Calculated properties

PBE predicts that cubic ordered Sn0.125Si0.875 (space group #215) ((001) in-plane biaxial strain of +1%, no out-of-plane cell relaxation) has a strain energy of 2.479 meV per atom and an avg. in-plane stress (+ = tension) of 1.772 GPa. PBEsol gives TaNbAsP (space group Imm2) (+4.5% shear strain between [001] and [010]) a strain energy of 11.91 meV per atom and a tangential stress of 5.224 GPa. PET-OMAD-S (machine-learned potential) predicts that NaLiS2 (space group P63/mmc) (+1.6% uniaxial strain along [1-100], other dimensions held) has a strain energy of 0.777 meV per atom and a uniaxial stress (+ tensile, − compressive) of 0.817 GPa. PET-MAD-S 1.6 (machine-learned potential) predicts that α-Ta2C (-0.5% equibiaxial strain in (0001)) has a strain energy of 1.026 meV per atom and an avg. in-plane stress (+ = tension) of -2.327 GPa. r2SCAN gives tetragonal K3NbO8 (potassium niobium oxide) (space group #121) (+2.4% equibiaxial strain in (100)) a strain energy of 3.068 meV per atom and an avg. in-plane stress (+ = tension) of 1.644 GPa. r2SCAN predicts that rhombohedral MgGeN2 (space group #160) (+1.5% equibiaxial strain in (0001)) has a strain energy of 5.373 meV per atom and an avg. in-plane stress (+ = tension) of 4.952 GPa. PET-OMAD-S (machine-learned potential) gives tetragonal Ca2LaCP (space group #99) (-1.5% equibiaxial strain in (001)) a strain energy of 2.325 meV per atom and an avg. in-plane stress (+ = tension) of -1.025 GPa. PBEsol predicts that tetragonal W7Nb intermetallic (space group #115) (uniaxial [100] strain of +1.6%) has a strain energy of 6.045 meV per atom and a uniaxial stress (+ tensile, − compressive) of 8.117 GPa. PBEsol predicts that rhombohedral In4AlP2Sb3 (space group #160) ((0001) in-plane biaxial strain of +2.25%, no out-of-plane cell relaxation) has a strain energy of 10.55 meV per atom and an avg. in-plane stress (+ = tension) of 2.423 GPa. PET-OMAD-S (machine-learned potential) predicts that orthorhombic ScNbN2O (space group #65) (uniaxial [010] strain of -1%) has a strain energy of 0.701 meV per atom and a uniaxial stress (+ tensile, − compressive) of -1.314 GPa. PBEsol gives β-Si3N4 (-0.8% equibiaxial strain in (10-10)) a strain energy of 1.987 meV per atom and an avg. in-plane stress (+ = tension) of -3.840 GPa. PBE+D3(BJ) predicts that monoclinic ordered GaSe0.625S0.375 (space group #8) (-1.2% equibiaxial strain in (100)) has a strain energy of 2.834 meV per atom and an avg. in-plane stress (+ = tension) of -1.492 GPa. PET-OMat-S (machine-learned potential) predicts that Hf2Nb2CrN5 (space group I4/mmm) (+1.2% biaxial strain in the (001) plane) has a strain energy of 4.650 meV per atom and an avg. in-plane stress (+ = tension) of 5.451 GPa. PBEsol gives tetragonal Cu4CdZnSn2S8 (space group #111) (-1% equibiaxial strain in (001)) a strain energy of 1.118 meV per atom and an avg. in-plane stress (+ = tension) of -0.837 GPa. LDA predicts that trigonal Mg4GeSiO8 (space group #156) (+1.5% equibiaxial strain in (0001)) has a strain energy of 3.290 meV per atom and an avg. in-plane stress (+ = tension) of 3.271 GPa. GFN1-xTB (tight binding) gives tetragonal ordered In0.6Ga0.4As (space group #119) (-1% equibiaxial strain in (100)) a strain energy of 1.396 meV per atom and an avg. in-plane stress (+ = tension) of -0.870 GPa. PET-MAD-S 1.6 (machine-learned potential) gives SiGe (space group R-3m) (+0.5% biaxial strain in the (0001) plane) a strain energy of 0.587 meV per atom and an avg. in-plane stress (+ = tension) of 0.872 GPa. non-SCC DFTB (tight binding) gives β-quartz SiO2 (uniaxial [0001] strain of -1%) a strain energy of 0.388 meV per atom and a uniaxial stress (+ tensile, − compressive) of -0.945 GPa. optB88-vdW gives SnCdTe2 (space group R3m) (+3% shear strain between [1-100] and [11-20]) a strain energy of 1.167 meV per atom and a tangential stress of 0.333 GPa. PET-OMat-S+D3(BJ) (machine-learned potential) gives monoclinic YCuSe2 (yttrium copper selenide) (space group #14) (+1.5% equibiaxial strain in (100)) a strain energy of 3.428 meV per atom and an avg. in-plane stress (+ = tension) of 1.796 GPa. PET-OMAD-S (machine-learned potential) gives pyrite-type PdSe2 ((110) in-plane biaxial strain of +1.5%, no out-of-plane cell relaxation) a strain energy of 5.076 meV per atom and an avg. in-plane stress (+ = tension) of 2.696 GPa. SevenNet-l3i5 (machine-learned potential) predicts that orthorhombic BaSrRu2O6 (barium strontium ruthenium oxide) (space group #38) (uniaxial [100] strain of +0.8%) has a strain energy of 0.332 meV per atom and a uniaxial stress (+ tensile, − compressive) of 1.013 GPa. PBEsol predicts that monoclinic Cu2In2S3Se (space group #5) (under uniaxial strain of +1% in the [010] direction, other dimensions fixed) has a strain energy of 0.616 meV per atom and a uniaxial stress (+ tensile, − compressive) of 0.907 GPa. r2SCAN+D3(BJ) predicts that triclinic Ta2W2Se7Te (space group #1) (under uniaxial strain of +2.4% in the [001] direction, other dimensions fixed) has a strain energy of 4.172 meV per atom and a uniaxial stress (+ tensile, − compressive) of 3.124 GPa. LDA gives tetragonal ordered Sc0.5In0.5N (space group #123) (uniaxial [110] strain of +0.5%) a strain energy of 0.258 meV per atom and a uniaxial stress (+ tensile, − compressive) of 1.401 GPa. MACE-MPA-0 (machine-learned potential) predicts that tetragonal MnCoAl2 intermetallic (space group #123) ((110) in-plane biaxial strain of +2.4%, no out-of-plane cell relaxation) has a strain energy of 12.21 meV per atom and an avg. in-plane stress (+ = tension) of 6.191 GPa. SevenNet-l3i5+D3(BJ) (machine-learned potential) predicts that monoclinic ZrO2 (space group #14) (uniaxial [010] strain of +1%) has a strain energy of 0.886 meV per atom and a uniaxial stress (+ tensile, − compressive) of 2.424 GPa. MACE-MPA-0 (machine-learned potential) predicts that TiW (space group Cmmm) (+1.6% biaxial strain in the (010) plane, other dimensions held) has a strain energy of 9.749 meV per atom and an avg. in-plane stress (+ = tension) of 5.823 GPa. PET-OMat-S (machine-learned potential) gives monoclinic Co3ZnF8 (cobalt zinc fluoride) (space group #10) (uniaxial [010] strain of +1.5%) a strain energy of 1.000 meV per atom and a uniaxial stress (+ tensile, − compressive) of 1.737 GPa. PET-OMat-S (machine-learned potential) predicts that cubic RbBiO3 (rubidium bismuth oxide) (space group #221) (uniaxial [110] strain of -2.4%) has a strain energy of 4.164 meV per atom and a uniaxial stress (+ tensile, − compressive) of -3.454 GPa. PET-OMat-S (machine-learned potential) gives monoclinic Ti2PtNiSi4 (titanium platinum nickel silicide) (space group #6) (+1% equibiaxial strain in (001)) a strain energy of 1.665 meV per atom and an avg. in-plane stress (+ = tension) of 1.799 GPa. MACE-MPA-0 (machine-learned potential) predicts that rhombohedral WMo6 intermetallic (space group #148) ((0001) in-plane biaxial strain of -3%, no out-of-plane cell relaxation) has a strain energy of 70.49 meV per atom and an avg. in-plane stress (+ = tension) of -26.35 GPa.